First-principles data

According to DFT-HSE06, CsAg2F7 [C2/c] has a theoretical min. direct gap of 3.09 eV.
At the DFT-r2SCAN level, Na2AuSb [Cmcm, No. 63] shows a volumetric mass density of 5.88 g cm⁻³ and a formation energy with respect to competing phases of -51 meV per atom.
According to DFT-r2SCAN, LiAgFeF6 [C2/c] has a maximum local magnetic moment of 3.88 μ_B, a magnetic polarization J of 0.00 T and a ferromagnetic stabilization energy relative to the lowest competing magnetic order of -2 meV per magnetic atom.
At the DFT-PBE level, VMnOsSi [F-43m, No. 216] shows a magnetic moment per atom of 0.00 μ_B/atom.